compound, symmetry, case, theory, calculated VBM–CBM gap [eV], lab value
LiTlS, P213, -, HSE06, 2.5, -
lime (CaO), -, start: HSE06, GW (G0W0@HSE06), 6.9, band gap = 6.9 eV (rocksalt)
B2O3, Cc, -, HSE06, 7.2, B2O3 (amorphous): optical gap = 7.2 eV (UV absorption edge)
BaZnF4, I41/a, -, HSE06, 7.5, -